Computed values

r²SCAN gives the V_N–O complex in hexagonal NbN [P-6m2] (oxygen with 6 Nb and 2 N in its coordination shell) a vibrational energy ħω of O in the fixed host (lowest of three modes) of 55 meV, a vibrational energy ħω of O in the fixed host (middle of three modes) of 56 meV and a vibrational energy ħω of O in the fixed host (highest of three modes) of 56 meV.

PBEsol on HSE06 geometries gives fluorine replacing oxygen complexed with lanthanum replacing zirconium in ZrHfO4 [Pc] (polar orthorhombic phase, Hf and Zr in alternate (001) planes, charge -1, spin 1/2, on the O site with 1 Hf and 2 Zr at a mean 2.11 Å, about C1 symmetry, nucleus: Hf with 7 O at 2.06 to 2.23 Å, 3.38 Å from the atom with the most spin) (remark: this charge is never the stable one) a net spin on the atom (in its Voronoi cell) of 0.028 electrons.